At the r2SCAN meta-GGA level, Ni6IrZn (P4/mmm) shows a theoretical bandgap of 0.00 eV.